PET-OMat-S (machine-learned potential) gives a neutral I monovacancy in a sheet of copper iodide (CuI) (36-site supercell, μ_I at the I-rich limit) an E_f of 2.01 eV.
r2SCAN gives a neutral In monovacancy (site 2 of 4) in ordered In0.8Al0.2N (Cm, no. 8) (pure-element reservoirs, 30-atom supercell) an E_f of 6.33 eV.
PBEsol gives a neutral In self-interstitial in In7 Sn2 (P-31m, no. 162) (27-site supercell, μ_In at the In-rich limit) an E_f of 1.33 eV.
r2SCAN predicts that a neutral Mg vacancy (next to 4 S) in MgZn2S2Se (P3m1) (48-atom cell, from the pure elements) has an E_f of 6.14 eV.
PBEsol predicts that a neutral Cu vacancy (next to 9 Cu and 3 Ge) in Cu5Ge (R32) (24-atom cell, Cu-rich) (remark: doubtful) has an E_f of 0.67 eV.
PET-OMat-S (machine-learned potential) predicts that a neutral Rh vacancy in ScRhAu2 (P4/mmm) (32-atom cell, from the pure elements) has an E_f of 1.54 eV.
PBEsol gives a neutral Mg self-interstitial in Al1 Ba2 Mg3 (R-3m, no. 166) (pure-element reservoirs, 24-atom supercell) an E_f of 1.07 eV.
r2SCAN predicts that a neutral In monovacancy (site 1 of 5) in Al1 As1 In5 N5 (P1, no. 1) (pure-element reservoirs, 24-atom supercell) (remark: doubtful: a missing or small moment may come from starting with too little spin, or none) has an E_f of 1.83 eV.
PBEsol predicts that a neutral Hg monovacancy in mercurous tungstate (Hg2WO4) (C2/c, no. 15) (pure-element reservoirs, 28-atom supercell) has an E_f of 1.25 eV.
rev-vdW-DF2 gives the neutral N interstitial in In2 Mg9 Sn1 (P4/mmm, no. 123) (pure-element reservoirs, 24-atom supercell) (remark: doubtful: it includes the strain energy of another functional's geometry) an E_f of -1.97 eV.
PBEsol predicts that a neutral Sr self-interstitial in Ca8 Pd6 Sr1 (R-3, no. 148) (pure-element reservoirs, 30-atom supercell) has an E_f of 0.35 eV.
PBEsol gives a neutral Xe interstitial in LaRu (P63/mmc) (32-atom cell, from the pure elements) (remark: doubtful) an E_f of 5.34 eV.
LDA predicts that a neutral Sc monovacancy in scandium tantalate (ScTaO4) (P2/m, no. 10) (pure-element reservoirs, 24-atom supercell) (remark: doubtful: it includes the strain energy of another functional's geometry) has an E_f of 14.06 eV.
SevenNet-l3i5 (machine-learned potential) gives a neutral B vacancy in Ru4Al3B2 (P4/mmm) (36-atom cell, from the pure elements) an E_f of 1.61 eV.
rev-vdW-DF2 predicts that a neutral Te-on-S antisite defect (next to 2 Cd and 2 Hg) in Cd1 Hg1 S1 Te1 (Pm, no. 6) (pure-element reservoirs, 24-atom supercell) (remark: doubtful: it includes the strain energy of another functional's geometry) has an E_f of 0.71 eV.
r2SCAN+D4 predicts that a neutral F vacancy in POF (P21) (36-atom cell, from the pure elements) (remark: doubtful: it includes the strain energy of another functional's geometry) has an E_f of 4.71 eV.
r2SCAN predicts that a neutral O vacancy in HgB2SnO6 (R-3) (40-atom cell, from the pure elements) has an E_f of 5.11 eV.
SevenNet-l3i5 (machine-learned potential) predicts that a neutral Zr monovacancy in C1 Hf1 S1 Zr1 (R3m, no. 160) (pure-element reservoirs, 28-atom supercell) has an E_f of 3.75 eV.
r2SCAN+D3(BJ)+SOC predicts that a neutral S monovacancy (site 1 of 3) in platinum sesquisulfide (Pt2S3) (R-3m, no. 166) (30-site supercell, μ_S at the S-rich limit) (remark: doubtful: it includes the strain energy of another functional's geometry) has an E_f of 2.41 eV.
LDA gives the neutral H interstitial in ordered Sn0.4Si0.6 (Cm, no. 8) (30-site supercell, μ_Si at the Si-rich limit) (remark: doubtful: it includes the strain energy of another functional's geometry) an E_f of 0.78 eV.
PET-OMAD-S (machine-learned potential) predicts that a neutral Ag monovacancy (next to 5 Ag, 2 Sc and 3 Y) in Ag4 Sc1 Y1 (Cmmm, no. 65) (pure-element reservoirs, 36-atom supercell) has an E_f of 1.24 eV.
PBEsol+D3(BJ) predicts that a neutral Ga-on-As antisite defect (site 3 of 3) in As2 Ga1 In3 P2 (P-4m2, no. 115) (pure-element reservoirs, 32-atom supercell) (remark: doubtful: it includes the strain energy of another functional's geometry) has an E_f of 1.73 eV.
BEEF-vdW predicts that the neutral C interstitial in Pd6 Sb1 V1 (P4/mmm, no. 123) (pure-element reservoirs, 32-atom supercell) (remark: doubtful: it includes the strain energy of another functional's geometry) has an E_f of 2.53 eV.
PBEsol predicts that a neutral Au monovacancy in Al4 Au1 La2 Pt3 (P-4m2, no. 115) (pure-element reservoirs, 40-atom supercell) has an E_f of 1.27 eV.